DFT results

When HfZrC2 in P4/mmm is calculated with revPBE (remark: doubtful: it includes the strain energy of another functional's geometry), the E_form is -0.95 eV atom⁻¹.
We ran PET-OMat-S (machine-learned potential) on the (010) face of AuCuSn2 in Pnnm (3.6-Å-thick slab) and found that its surface energy is 0.53 J m-2.
We ran PBE+D3(BJ) on a sheet of Hf2SSe2Te in Pm (1 layer) and found that its E_form is -1.18 eV atom⁻¹.
When the (110) surface of Fe2CoNi in P4/mmm (6.1 Å film) is calculated with BLYP, the magnetic moment per atom is 1.99 Bohr magnetons per atom.